Calculations on WF6 adsorbed on bare α-quartz SiO2(0001), closed by siloxane bridges (coverage 0.70 per nm², intact) with r²SCAN+rVV10 yield a net Bader charge of the adsorbate of -0.01 e and an adsorbate-induced shift of the vacuum level of -0.01 eV. With HSE06 on r²SCAN geometries, we obtain for an O atom (bonded to 2 In and 2 Zn at 1.99 to 2.20 Å) in In-Zn-O in the amorphous phase (In:Zn at. ratio 1:3) (pristine, quenched model 1) (remark: such values missed their lab check; a learned potential made the glass) a ¹⁷O quadrupole coupling constant (C_Q) of 2.38 MHz. Calculations on the dissociation step Mo(HF)(NH)(ad) → Mo(NH)(ad) + HF(ad) on β-Mo2N(001) with mixed Mo/N termination with harmonic transition-state theory on RPBE//rev-vdW-DF2 (remark: the program warned about an electronic state) yield a 300 °C reverse rate constant per site at unit coverages, log10(k/s⁻¹) of 11.5. Calculations on the reaction CHC(CH)N* → CHCCH* + N* on Si-terminated CoSi2(111) with harmonic transition-state theory on optB88-vdW//rev-vdW-DF2 (remark: the same calculation in rev-vdW-DF2 missed its lab check on barriers; the surface itself rearranges; a much lower path may exist) yield a lg(k_fwd/s⁻¹) at 200 °C of -3.1, a lg(k_fwd/s⁻¹) at 300 °C of -0.2, a lg(k_fwd/s⁻¹) at 400 °C of 1.9 and a 300 °C reverse rate constant per site at unit coverages, log10(k/s⁻¹) of 7.6. Calculations on the removal of one surface atom as InBr3(g) on initially bare InP(110), after adsorbing 6.1 HBr per nm² (1.47 nm² cell) with HSE06//r²SCAN+rVV10 (remark: not checked against measurements; a rebuilt layer, which a real surface needn't reach; an upper bound) yield a removal energy at the easiest site found, with any ligands taken from the surface of 1.10 eV. With r²SCAN molecular dynamics, we obtain for one impact of a neutral 50 eV Ar atom on pristine W(110) (normal impact, in-plane distance from the aim point 0.87 Å for outermost-layer W and 0.84 Å for W at depth 2.1 Å, sample at 0 K, depths referenced to the topmost host atom, negative outward) (remark: one trajectory, not a mean) a slab kinetic energy at 115.3 fs of 7.96 eV and a slab kinetic energy at 367.3 fs of 5.41 eV. With PBE0-D3(BJ)//ωB97X-D3(BJ), we obtain for gas-phase SiH2Cl2 activation by RhCl(PF3)2 through oxidative addition to yield Rh(SiH2Cl)Cl2(PF3)2 (remark: the same calculation in ωB97M-V missed its lab check on activation energies) an enthalpy of activation at 298 K (singlet pathway, from separated reactants) of -42.3 kJ mol⁻¹. Calculations on the reaction OH* + MeSO3H → O3SMe* + H2O (surface group's replacement) on hydroxylated monoclinic ZrO2(-111) surface with a bridging OH density of 4.5 nm⁻² (periodic surface cell, 1.33 nm²) with rev-vdW-DF2//r²SCAN+rVV10 (remark: not checked against measurements) yield a precursor-state adsorption energy before reaction (negative = bound) of -1.13 eV.